First-principles data

Q: What does DFT-r2SCAN give for Zn in an interstitial position in corundum-type Ga2O3 (in the q = +2 charge state)?
A: The minimum principal value of the onsite force-constant tensor Φii of the zinc atom is 11.3 eV/Å², the Zn self-force constant in the principal direction of intermediate stiffness is 11.3 eV/Å² and the on-site force constant of Zn along the stiffest direction is 22.5 eV/Å².